Relaxed structures from a DFT study of the aqueous cleavage of the In-O bond of In(OH)F(H2O)-OIn(OH)2(H2O) (a cluster model of In2O3) by water; 3 further explicit waters, hydrolysis

They can include metastable forms and fragments. Learned potentials proposed many of the starting structures.

The products' complex (1 F, 15 H, 2 In and 10 O atoms, singlet), relaxed in B3LYP-D4 in a continuum of water:
28
pbc="F F F"
O 2.577 -0.137 -3.139
In 0.819 0.997 -2.059
O 1.418 -0.678 1.224
O 0.879 2.253 -3.687
O 1.998 1.254 -0.358
In -0.694 -0.685 2.026
O -0.848 2.028 -0.99
O -0.642 -2.737 2.403
F -0.035 -0.08 3.923
O -0.261 -0.784 -2.089
O -1.617 -1.253 0.03
O -2.929 -0.685 2.778
O -1.064 1.294 1.401
H 3.034 -0.774 -2.565
H 1.635 -1.497 0.753
H 0.286 3.004 -3.531
H 3.272 0.464 -3.457
H -1.712 1.889 -1.408
H -0.304 -2.885 3.299
H -0.582 1.918 1.964
H -0.944 1.714 0.007
H 0.301 -1.53 -2.348
H -1.855 -2.193 0.01
H -1.048 -1.087 -0.81
H -3.215 0.183 3.106
H -3.074 -1.299 3.517
H 1.667 0.093 0.59
H 2.937 1.212 -0.591

The reactants' complex (1 F, 15 H, 2 In and 10 O atoms, singlet), relaxed in B3LYP-D4 in a continuum of water:
28
pbc="F F F"
O -0.586 -2.197 1.032
In -1.912 -0.594 0.891
O -1.039 0.259 2.778
O -3.829 -0.492 1.607
O -0.955 1.061 -0.022
In 1.249 1.187 -0.009
O 1.403 0.774 -2.069
O 1.238 1.155 2.112
F 1.292 3.274 -0.182
O -2.494 -1.306 -1.206
O 3.6 1.22 0.088
O -0.479 -0.891 -2.848
O 1.599 -1.066 0.231
H -0.846 -2.903 0.42
H -0.93 -0.4 3.481
H -4.435 -0.898 0.969
H 1.34 2.057 2.452
H 1.358 1.597 -2.577
H -0.088 0.632 2.566
H 0.761 -1.566 0.529
H -1.729 -1.145 -1.844
H -3.258 -0.835 -1.576
H 4 1.791 -0.59
H 3.93 1.561 0.936
H -0.017 -1.715 -3.065
H 0.242 -0.249 -2.546
H 1.852 -1.46 -0.619
H -1.267 1.149 -0.937
